gas-phase ion-pair formation e⁻ + Y(OMe)3 → Y(OMe)2⁺ + OCH3⁻ + e⁻ by PBE0-D3(BJ)//ωB97X-D3(BJ) (remark: not checked against measurements) → thermochemical onset at 0 K 8.58 eV
gas-phase ion-pair formation e⁻ + SbH2(vinyl) → SbH2⁻ + C2H3⁺ + e⁻ by CCSD(T)//ωB97X-D3(BJ) (remark: not checked against measurements) → thermochemical onset at 0 K 10.00 eV
the gas-phase dissociative electron attachment e⁻ + Pt(acac)2 → Pt(acac)⁻ + acac, acac: acetylacetonato by PBE0-D3(BJ)//ωB97X-D3(BJ) (remark: not checked against measurements) → thermochemical onset at 0 K 3.69 eV
electron-induced loss of a singly charged hydrogen cation from gas-phase MgHCl leaving neutral MgCl and 2 free electrons by ωB97M-V//ωB97X-D3(BJ) (remark: not checked against measurements) → thermochemical onset at 0 K 16.49 eV
gas-phase dissociative electron attachment e⁻ + CrO2HEt → CrO2Et⁻ (rearranged) + H by r2SCAN-D4//ωB97X-D3(BJ) (remark: not checked against measurements; the double hybrid and the other functionals disagree) → thermochemical onset at 0 K 0.34 eV
formation of the SO2Cl⁺/Cl⁻ ion pair in electron collisions with free SO2Cl2 molecules by ωB97M-V//ωB97X-D3(BJ) (remark: not checked against measurements) → thermochemical onset at 0 K 8.88 eV
gas-phase dissociative electron attachment e⁻ + MoCp(allyl)(CO) → Mo(allyl)(CO)⁻ + Cp by ωB97M-V//ωB97X-D3(BJ) (remark: not checked against measurements; a ground state's spin is unsure) → thermochemical onset at 0 K 3.81 eV
F atom elimination from GeF3(OH) upon gas-phase electron capture to leave the GeF2(OH)⁻ anion by CCSD(T)//ωB97X-D3(BJ) (remark: not checked against measurements) → thermochemical onset at 0 K 2.15 eV
gas-phase DEA reaction NiCl2(NH3) + e⁻ → NiCl(NH3) + Cl⁻ by ωB97M-V//ωB97X-D3(BJ) (remark: not checked against measurements) → thermochemical onset at 0 K -0.36 eV
electron-impact cracking of LuBr2 gas to LuBr⁺ + Br + 2e⁻ by PBE0-D3(BJ)//ωB97X-D3(BJ) (remark: not checked against measurements) → thermochemical onset at 0 K 10.85 eV
gas-phase dissociative ionization e⁻ + BMe2(OtBu) → BMe(OtBu) + CH3⁺ + 2 e⁻ by ωB97M-V//ωB97X-D3(BJ) (remark: not checked against measurements) → thermochemical onset at 0 K 14.06 eV
the gas-phase dissociative ionization e⁻ + CH2tBu → CH3C(CH)(CH3)2⁺ (rearranged) + H + 2 e⁻, parent molecule: neopentyl radical by r2SCAN-D4//ωB97X-D3(BJ) (remark: not checked against measurements) → thermochemical onset at 0 K 9.60 eV
gas-phase dissociative electron attachment e⁻ + Hdmae → dmae⁻ + H, parent molecule: 2-dimethylaminoethanol, dmae: 2-dimethylaminoethoxyl radical by B2GP-PLYP-D3(BJ)//ωB97X-D3(BJ) (remark: not checked against measurements) → thermochemical onset at 0 K 2.61 eV
formation of the ReO⁺/Br⁻ ion pair in electron collisions with free ReOBr molecules by CCSD(T)//ωB97X-D3(BJ) (remark: not checked against measurements; some of this molecule's thresholds have a large triples correction; a ground state's spin is unsure) → thermochemical onset at 0 K 9.23 eV
gas-phase dissociative electron attachment e⁻ + BCl(NEtMe) → B(NEtMe) + Cl⁻ by B2GP-PLYP-D3(BJ)//ωB97X-D3(BJ) (remark: not checked against measurements) → thermochemical onset at 0 K 0.28 eV
gas-phase dissociative electron attachment e⁻ + Ge(CH2Ph)Cl3 → Ge(CH2Ph)Cl2⁻ + Cl by ωB97M-V//ωB97X-D3(BJ) (remark: not checked against measurements) → thermochemical onset at 0 K 0.85 eV
Co(CO)2⁻ formation through loss of neutral SiCl3 in DEA to gaseous Co(SiCl3)(CO)2 by PBE0-D3(BJ)//ωB97X-D3(BJ) (remark: not checked against measurements; a ground state's spin is unsure) → thermochemical onset at 0 K 1.28 eV
gas-phase dissociative ionization e⁻ + PHMe2 → PHMe + CH3⁺ + 2 e⁻ by B2GP-PLYP-D3(BJ)//ωB97X-D3(BJ) (remark: not checked against measurements) → thermochemical onset at 0 K 12.75 eV
electron-induced loss of a singly charged fluorine cation from gas-phase GeF(OH)2 leaving neutral Ge(OH)2 and 2 free electrons by B2GP-PLYP-D3(BJ)//ωB97X-D3(BJ) (remark: not checked against measurements) → thermochemical onset at 0 K 20.47 eV
gas-phase dissociative electron attachment e⁻ + SiH3(NHMe) → SiH2(NHMe) + H⁻ by r2SCAN-D4//ωB97X-D3(BJ) (remark: not checked against measurements) → thermochemical onset at 0 K 2.92 eV
gas-phase dissociative ionization e⁻ + InMe2(tBu) → InMe2⁺ + tBu + 2 e⁻ by PBE0-D3(BJ)//ωB97X-D3(BJ) (remark: not checked against measurements) → thermochemical onset at 0 K 7.82 eV
gas-phase dissociative ionization e⁻ + GaMe3(C2H4) → GaMe2(C2H4) + CH3⁺ + 2 e⁻ by B2GP-PLYP-D3(BJ)//ωB97X-D3(BJ) (remark: not checked against measurements) → thermochemical onset at 0 K 12.47 eV
gas-phase DEA reaction AcOH + e⁻ → OAc + H⁻, parent molecule: acetic acid by r2SCAN-D4//ωB97X-D3(BJ) (remark: not checked against measurements) → thermochemical onset at 0 K 3.56 eV
the gas-phase dissociative electron attachment e⁻ + AlCl2(OSiH3) → AlCl2⁻ + SiH3O by PBE0-D3(BJ)//ωB97X-D3(BJ) (remark: not checked against measurements) → thermochemical onset at 0 K 3.19 eV
process e⁻ + Cu(NH3) → Cu⁻ + NH3 (DEA, gas phase) by B2GP-PLYP-D3(BJ)//ωB97X-D3(BJ) (remark: not checked against measurements) → thermochemical onset at 0 K -0.55 eV
gas-phase dissociative ionization e⁻ + GeEtCl → GeCl⁺ + C2H5 + 2 e⁻ by r2SCAN-D4//ωB97X-D3(BJ) (remark: not checked against measurements) → thermochemical onset at 0 K 9.81 eV
the gas-phase dissociative ionization e⁻ + SiH2(OSiH3) → SiH(OSiH3) + H⁺ + 2 e⁻ by ωB97M-V//ωB97X-D3(BJ) (remark: not checked against measurements) → thermochemical onset at 0 K 15.74 eV
gas-phase DEA reaction MoO2Cl2(OH2) + e⁻ → MoOCl2(OH2) + O⁻ by r2SCAN-D4//ωB97X-D3(BJ) (remark: not checked against measurements) → thermochemical onset at 0 K 4.49 eV
gas-phase dissociative electron attachment e⁻ + GaH2(NHtBu) → GaH2 + NHtBu⁻ by ωB97M-V//ωB97X-D3(BJ) (remark: not checked against measurements) → thermochemical onset at 0 K 2.97 eV
gas-phase dissociative electron attachment e⁻ + MnMe(CO)2 → Mn(CO)2 + CH3⁻ by ωB97M-V//ωB97X-D3(BJ) (remark: not checked against measurements) → thermochemical onset at 0 K 2.40 eV
the gas-phase dissociative electron attachment e⁻ + Cu(acac)(PH3) → Cu(PH3) + acac⁻, acac: acetylacetonato by B2GP-PLYP-D3(BJ)//ωB97X-D3(BJ) (remark: not checked against measurements) → thermochemical onset at 0 K 1.73 eV
e + GaF2(NH2) → NH2 + GaF2+ + 2e (dissociative ionization, gas phase) by B2GP-PLYP-D3(BJ)//ωB97X-D3(BJ) (remark: not checked against measurements) → thermochemical onset at 0 K 12.95 eV